## homogeneous gas-phase silylation step GeCl₄ + Si₂H₆ → GeCl₃SiH₃ + SiH₃Cl
CCSD(T)//ωB97X-D3(BJ) results
remark: not checked against measurements
ΔHr(T = 298 K): -53.7 kJ/mol

## gas-phase reaction ZnH(tBu) → ZnH2 + Me2C=CH2
r²SCAN-D4//PBE0-D3(BJ) results
remark: not checked against measurements
298 K reaction enthalpy: 73.1 kJ/mol

## the gas-phase reaction Hf(N(CH3)2)3Cp + C6H5OH → Hf(OC6H5)(N(CH3)2)3 + CpH, second reactant: a molecular model of a phenolic hydroxyl; surface modeled: an oxidised carbon mask, or a resist
PBE0-D3(BJ)//ωB97X-D3(BJ) results
remark: not checked against measurements
ΔHr(T = 298 K): 1.9 kJ/mol

## SiHCl₃ + SiH₂I₂ → SiHCl₂I + SiH₂ClI (gas-phase ligand exchange)
r²SCAN-D4//ωB97X-D3(BJ) results
remark: not checked against measurements
ΔHr(T = 298 K): 6.4 kJ/mol

## gas-phase reaction HfCl4 + cyclo[CH2SiH2CH2SiH2] → Hf(CH2SiH2CH2SiH2Cl)Cl3, second reactant: a molecular model of a carbosilane ring of two Si; surface modeled: a low-k organosilicate
PBE0-D3(BJ)//ωB97X-D3(BJ) results
remark: not checked against measurements; the new group bends back onto the metal, which a surface may not allow; the bond is only partly broken in the product
ΔHr(T = 298 K): -20.9 kJ/mol

## the gas-phase protolysis MoF6 + CH3OH → Mo(CH3O)F5 + HF
CCSD(T)//ωB97X-D3(BJ) results
remark: the same calculation in ωB97M-V missed its lab check on transition metals' reaction enthalpies
ΔHr(T = 298 K): -46.1 kJ/mol

## gas-phase reaction SiI(CH3)3 → Si(CH2)(CH3)2 + HI
PBE0-D3(BJ) results
remark: not checked against measurements
ΔHr(T = 298 K): 318.2 kJ/mol
reaction entropy at 298 K and 1 bar: 150 J/(mol K)

## Ni(CH₂CHCH₂)₂ + Zn(C₂H₅)₂ → Ni(CH₂CHCH₂)(C₂H₅) + Zn(CH₂CHCH₂)(C₂H₅) (gas-phase ligand exchange)
PBE0-D3(BJ)//ωB97X-D3(BJ) results
remark: not checked against measurements
ΔHr(T = 298 K): 90.3 kJ/mol

## gas-phase reaction Al(N(CH3)2)2(dmap) → Al(CH3N(CH2)CH2CH(CH3)O)(N(CH3)2) + HN(CH3)2, dmap: 1-dimethylamino-2-propoxide
r²SCAN+rVV10//PBE0-D3(BJ) results
remark: not checked against measurements
ΔHr(T = 298 K): 192.5 kJ/mol

## the gas-phase reaction Ru(iPr-amd)3 + H2O → Ru(OH)(iPr-amd)2 + HiPr-amd, iPr-amd: N,N'-diisopropylacetamidinato
ωB97M(2)//PBE0-D3(BJ) results
remark: not checked against measurements
298 K reaction enthalpy: 108.6 kJ/mol

## gas-phase reaction MoO2Br2 + cyclo[OSiH2OSiH2] → MoO2(OSiH2OSiH2Br)Br, second reactant: a molecular model of a siloxane ring of two Si; surface modeled: silica
PBE0-D3(BJ)//ωB97X-D3(BJ) results
remark: not checked against measurements
ΔHr(T = 298 K): -115.3 kJ/mol

## gas-phase reaction Hf(NMe2)4 → HfH(NMe2)3 + MeN=CH2
CCSD(T)//PBE0-D3(BJ) results
remark: not checked against measurements
298 K reaction enthalpy: 188.8 kJ/mol

## gas-phase reaction Ru(C2H5)Cp(CO)2 → RuHCp(CO)2 + C2H4
PBE0-D3(BJ) results
remark: not checked against measurements
ΔHr(T = 298 K): 72.2 kJ/mol
reaction entropy at 298 K and 1 bar: 156 J/(mol K)

## IrCl₃ + Zn(C₂H₅)₂ → Ir(C₂H₅)Cl₂ + Zn(C₂H₅)Cl (gas-phase ligand exchange)
PW6B95-D3(BJ)//ωB97X-D3(BJ) results
remark: not checked against measurements; a species has a lower, rearranged form; strong spin-orbit coupling is left out
ΔHr(T = 298 K): -174.3 kJ/mol

## gas-phase reaction MoH2Cp2 + Si(OH)(OSiH3)3 → MoH(OSi(OSiH3)3)Cp2 + H2, second reactant: a molecular model of a lone silanol; surface modeled: silica
ωB97M-V//ωB97X-D3(BJ) results
remark: not checked against measurements
ΔHr(T = 298 K): -17.4 kJ/mol
Gibbs free energy change for the reaction at 100 °C and 1 bar: 20.0 kJ/mol
Gibbs free energy change for the reaction at 200 °C and 1 bar: 29.8 kJ/mol
Gibbs free energy change for the reaction at 300 °C and 1 bar: 39.2 kJ/mol
Gibbs free energy change for the reaction at 400 °C and 1 bar: 48.5 kJ/mol

## gas-phase reaction AlBr3 + H2S → AlBr2(SH) + HBr
ωB97M(2)//PBE0-D3(BJ) results
remark: not checked against measurements
298 K reaction enthalpy: 42.1 kJ/mol

## the gas-phase reaction CHF3 → CF2 + HF
CCSD(T)//PBE0-D3(BJ) results
remark: not checked against measurements
ΔHr(T = 298 K): 226.5 kJ/mol

## SnCl₄ + Zn(C₂H₅)₂ → Sn(C₂H₅)Cl₃ + Zn(C₂H₅)Cl (gas-phase ligand exchange)
PW6B95-D3(BJ)//ωB97X-D3(BJ) results
remark: not checked against measurements
ΔHr(T = 298 K): -106.3 kJ/mol

## gas-phase reaction Ru(dmpd)2 + Si(NH2)4 → Ru(NHSi(NH2)3)(dmpd) + Hdmpd, second reactant: a molecular model of an amino group; surface modeled: silicon nitride; Hdmpd: 2,4-dimethyl-1,3-pentadiene, dmpd: 2,4-dimethylpentadienyl
PBE0-D3(BJ)//ωB97X-D3(BJ) results
remark: not checked against measurements; the new group bends back onto the metal, which a surface may not allow
ΔHr(T = 298 K): 90.2 kJ/mol

## gas-phase reaction SnMe(NMe2)3 + NH3 → Sn(NH2)(NMe2)3 + CH4
ωB97M-V//PBE0-D3(BJ) results
remark: not checked against measurements
298 K reaction enthalpy: -18.6 kJ/mol
ΔGr at 298 K and 1 bar: -15 kJ/mol
ΔGr at 500 K and 1 bar: -13 kJ/mol
ΔGr at 700 K and 1 bar: -12 kJ/mol

## the gas-phase abstraction Pt(MeCp)(CH3)3 + OH → Pt(cyclo[C(CH2)CHCHCHCH])(CH3)3 + H2O
PW6B95-D3(BJ)//ωB97X-D3(BJ) results
remark: the same calculation in ωB97M-V missed its lab check on transition metals' reaction enthalpies
ΔHr(T = 298 K): -109.3 kJ/mol

## gas-phase reaction Se(NEt2)2 + NH3 → Se(NH2)(NEt2) + HNEt2
r²SCAN-D4//PBE0-D3(BJ) results
remark: not checked against measurements
298 K reaction enthalpy: 10.5 kJ/mol

## protonolysis reaction SiHCl₃(g) + HCOOH(g) → SiHCl₂OCHO(g) + HCl(g)
PW6B95-D3(BJ)//ωB97X-D3(BJ) results
ΔHr(T = 298 K): 5.7 kJ/mol

## gas-phase reaction Ge(NEtMe)4 + H2S → Ge(NEtMe)3(SH) + HNEtMe
ωB97M-V//PBE0-D3(BJ) results
remark: not checked against measurements
298 K reaction enthalpy: -26.6 kJ/mol
ΔGr at 298 K and 1 bar: -42 kJ/mol
ΔGr at 500 K and 1 bar: -54 kJ/mol
ΔGr at 700 K and 1 bar: -65 kJ/mol